Computed values

r²SCAN on r²SCAN+rVV10 geometries run on dimerized Ge(100) (2×1) with a monolayer of H, one on each dimer atom, surface Ge atom (bonded to H and 2 Ge, and to C of the adsorbate; 0.1 Å above the adsorbate-free surface's top heavy atom) beside reacted InMe3 (split into C2H6In (on Ge) and CH3 (on Ge)), surface concentration Γ = 0.78 nm⁻² (remark: other products may be lower) finished: Bader atomic charge q(Ge) in the electronic ground state = 0.67 e, net Bader charge of the core-ionized germanium atom, core-hole charge included = 0.44 e